DFT results

r2SCAN+rVV10 predicts that an antipolar Pbca Hf0.5Zr0.5O2 (010) slab in vacuum (6 cation layers) (orientation given in the axes of a 10.0 × 5.2 × 5.1 Å cell, Hf planes alternating with Zr planes, both faces clean) (remark: not checked against measurements; the k-mesh can miss a band edge) has an ionisation potential referenced to the higher of the two faces' vacuum levels of 8.31 eV, an ionization energy of the surface with the lower vacuum level of 7.41 eV, a χ (face with higher E_vac) of 4.79 eV, a lower-vacuum-level-side electron affinity of 3.89 eV and a calculated E_g (counting any surface states) of 3.5 eV.
r2SCAN+rVV10 predicts that an antipolar Pbca HfO2 (100) slab in vacuum (6 cation layers) (reference cell for hkl: 10.0 × 5.2 × 5.0 Å, adsorbate loading per face: 1 NH3 per 26 Å²) (remark: the same calculation in HSE06 missed its lab check; sensitive to the arrangement of H; the k-mesh can miss a band edge) has a bulk-referenced ionization potential (average of the two surfaces) of 5.83 eV.
one-shot HSE06 on r2SCAN+rVV10 orbitals and geometries gives a free-standing (111) film of 5 cation layers cut from non-polar orthorhombic (Pbcn) ZrO2 (indexed on a 5.0 × 5.6 × 5.2 Å cell, with 2 × (O replaced by 2 F) on each face per 48 Å² cell) (remark: this method missed its lab check; the Pbcn crystal isn't quite a minimum; the k-mesh can miss a band edge) a bulk-referenced ionization potential (average of the two surfaces) of 9.73 eV.
one-shot HSE06 on r2SCAN+rVV10 orbitals and geometries gives a freestanding GaN thin film with (0001) orientation and 3 cation layers derived from the wurtzite structure (P63mc) (bare, faces named by its polarization as cut) (remark: not checked against measurements; the film left that phase as it relaxed, and what it became depends on the search; the k-mesh can miss a band edge) an ionization potential of the positively poled surface of 6.14 eV, an E_vac − E_VBM at the negative polar surface of 6.14 eV, a χ (P⁺ surface) of 2.46 eV, an E_ea (negatively polarised face) of 2.46 eV and a calculated E_g (counting any surface states) of 3.7 eV.
one-shot HSE06 on r2SCAN+rVV10 orbitals and geometries predicts that a free-standing (110) film of 10 cation layers cut from rock salt (Fm-3m) MgO (2×2 cell, with 7 H2O taken up on each face per 50 Å² cell) (remark: this method missed its lab check; some molecules are loosely bound and turn easily; sensitive to the arrangement of H; the k-mesh can miss a band edge) has a bulk-referenced ionization potential (average of the two surfaces) of 7.91 eV.
r2SCAN+rVV10 gives a free-standing (001) film of 4 cation layers cut from α-PbO2-type (Pbcn) GeO2 (indexed on a 4.3 × 5.3 × 4.8 Å cell, bare) (remark: the same calculation in HSE06 missed its lab check; it may have no barrier to the lower form; only metastable; the k-mesh can miss a band edge) a bulk-referenced ionization potential (average of the two surfaces) of 8.69 eV.
one-shot HSE06 on r2SCAN+rVV10 orbitals and geometries gives a freestanding anatase-phase (I41/amd) TiO2 nanosheet with (001) faces and 6 cation layers (2×2 lateral supercell (A = 57 Å²), top and bottom surfaces each carrying 6 H2O) (remark: this method missed its lab check; some molecules are loosely bound and turn easily; sensitive to the arrangement of H; the k-mesh can miss a band edge) a bulk-referenced ionization potential on the side with the higher vacuum level of 7.02 eV and a depth of the bulk valence band maximum below the lower of the two surface vacuum levels of 6.96 eV.
HSE06 on r2SCAN+rVV10 geometries predicts that a substrate-free cubic CeO2 film (Fm-3m fluorite phase, (110) orientation, 8 cation layers) (without adsorbed species) (remark: this method missed its lab check; the k-mesh can miss a band edge) has a bulk-referenced ionization potential (average of the two surfaces) of 6.12 eV.
one-shot HSE06 on r2SCAN+rVV10 orbitals and geometries predicts that a free-standing θ-Al2O3(-201) slab (C2/m) with 8 cation layers (orientation given in the axes of a 11.8 × 2.9 × 5.6 Å cell, both faces clean) (remark: this method missed its lab check; the k-mesh can miss a band edge) has a bulk-referenced ionization potential (average of the two surfaces) of 9.14 eV.
r2SCAN+rVV10 gives a freestanding AlN thin film with (0001) orientation and 3 cation layers derived from the wurtzite structure (P63mc) (adsorption of OH⁻ at the positive polar face and H⁺ at the opposite face, each at an areal density of 3 per 33 Å², 2×2 cell) (remark: the same calculation in HSE06 missed its lab check; sensitive to the arrangement of H; the k-mesh can miss a band edge) an ionisation potential from the bulk valence band maximum at the positively polarised face of 5.48 eV and an ionisation energy I from bulk E_v at the surface with negative bound charge of 4.64 eV.